## Ge4TeSe3 (R3m)
HSE06 + SOC results
a-axis electrical conductivity per relaxation time σ/τ of the undoped material at 300 K: 0.026 ×10¹⁸ per Ω m s
a-axis electrical conductivity per relaxation time σ/τ of the undoped material at 600 K: 0.54 ×10¹⁸ per Ω m s
a-axis electrical conductivity per relaxation time σ/τ of the undoped material at 900 K: 2.0 ×10¹⁸ per Ω m s
σcc/τ at zero doping and T = 300 K: 0.031 ×10¹⁸ per Ω m s
σcc/τ at zero doping and T = 600 K: 0.62 ×10¹⁸ per Ω m s
σcc/τ at zero doping and T = 900 K: 2.2 ×10¹⁸ per Ω m s

## chalcopyrite ZnGeSb₂
HSE06 + SOC results
undoped electrical conductivity over relaxation time at 300 K: 0.00011 ×10¹⁸ per Ω m s
undoped electrical conductivity over relaxation time at 600 K: 0.041 ×10¹⁸ per Ω m s
undoped electrical conductivity over relaxation time at 900 K: 0.41 ×10¹⁸ per Ω m s